DFT results

Al4BNSb4 [#160] by HSE06 hybrid DFT -> cell volume per atom 22.8 Å3/atom